Simulation summary

Task: estimate the PBEsol result for Pu2AsP in P4/mmm, tetragonal.
Answer: magnetization M 2.5 Bohr magnetons per atom

Q: What does PBEsol give for a (0001)-oriented surface of MnAu3 in P63/mmc, hexagonal (7.0 Å film) (remark: not the ground state)?
A: The magnetization M is 1.2 Bohr magnetons per atom.

Task: estimate the PBEsol+SOC result for CsCl-type TmAu in Pm-3m, cubic.
Answer: magnetization M 0.6 Bohr magnetons per atom

Q: What does PBEsol give for NaCrF6 in Fm-3m?
A: The magnetization M is 0.1 Bohr magnetons per atom.

Q: What does HSE06 give for a (010)-oriented surface of Co3Si in Cmcm, orthorhombic (11.0 Å film) (remark: doubtful: the cells may be in different spin or electronic states, so their differences needn't come from the stated change)?
A: The magnetization M is 1.2 Bohr magnetons per atom.

Q: What does HISS give for FeRu3Co2Ni2 in Fmm2, orthorhombic?
A: The magnetization M is 1.7 Bohr magnetons per atom.

Q: What does vdW-DF-C09 give for an atomically thin sheet of LiCrBr4 in P2/m, monoclinic (3 layers)?
A: The magnetization M is 0.5 Bohr magnetons per atom.

Task: estimate the PBEsol+SOC result for CrMnIrSi in F-43m, cubic (remark: doubtful).
Answer: magnetization M 0.5 Bohr magnetons per atom

Task: estimate the optPBE-vdW result for a (110)-oriented surface of Ag2Cu3F8 in C2/m, monoclinic (15.3 Å film).
Answer: magnetization M 0.2 Bohr magnetons per atom

Task: estimate the HSE06 result for a (100)-oriented surface of TbAgTe2 in P-421m, tetragonal (6.9 Å film) (remark: not the ground state).
Answer: magnetization M 1.5 Bohr magnetons per atom

Q: What does PBEsol give for the (010) surface of Mn6Co5Ga in Cmmm (18.1 Å film)?
A: The magnetization M is 2.0 Bohr magnetons per atom.

Task: estimate the N12 result for Co3Cu2Al2 in R3m, rhombohedral.
Answer: magnetization M 0.6 Bohr magnetons per atom